magnesium hexafluorostannate (R-3) by HSE06 → elastic stiffness c33 74.51 GPa, elastic stiffness c44 34.51 GPa, longitudinal wave speed cL in a polycrystal 3.826 km s⁻¹, vt (polycrystal) 2.749 km s⁻¹, Debye temperature (elastic) 362.8 K